Computed values

V2FePt9 [No. 123] was studied in DFT (PBEsol), where its density of states within about 0.4 eV of the Fermi energy equals 1.150 states/eV per atom, its spin polarisation of the electronic states near the Fermi level equals 11.07 %, its G_H equals 115.4 GPa, its E_VRH equals 302.8 GPa, its c11 equals 383.7 GPa and its c12 equals 214.4 GPa. Within BEEF-vdW, MnPd2Al4 [No. 166] (remark: doubtful: it includes the strain energy of another functional's geometry) is found to have a formation energy per atom of -0.54 eV/atom.